Calculated properties

| formula | space group | case | functional | remark | result |
|---|---|---|---|---|---|
| USSe | Pnma | - | DFT (r2SCAN) | - | atomic volume 22.3 Å³/atom |
| Sr$_2$Ba$_2$Mg$_2$P$_2$BiSb | Cm | - | PET-MAD-S 1.6 (machine-learned potential) | - | heat of formation -1.12 eV/atom |
| Co$_3$CuAl$_2$ | P3m1 | external pressure of 4.5 GPa | DFT (r2SCAN) | - | magnetic moment per atom 0.75 μ_B/atom |
| NaZn$_2$AlSe$_4$ | Ama2 | - | hybrid DFT (HSE06) | - | theoretical band-gap energy 1.87 eV |
| Au$_3$Cu$_3$Ga$_2$ | Pmmm | - | hybrid DFT (HSE06) | doubtful: it relaxed to a cell whose proportions differ from the given one's by over 8% | heat of formation -0.14 eV/atom |
| CrPd$_3$Rh$_5$ | Imm2 | - | SevenNet-l3i5 (machine-learned potential) | - | compression modulus 209 GPa |
| BaGe$_6$ | Cmcm | - | vdW-DF2 | doubtful: it includes the strain energy of another functional's geometry | heat of formation -0.10 eV/atom |
| PbSnSeTe | P2/m | - | DFT (r2SCAN) | - | crystal density 7.095 g cm⁻³; average distance from each atom to its closest neighbor 3.129 Å; lattice constant a 7.706 Å; cell parameter along the b axis 4.446 Å; unit-cell edge length c 7.715 Å; conventional unit-cell parameter β 109.5 deg |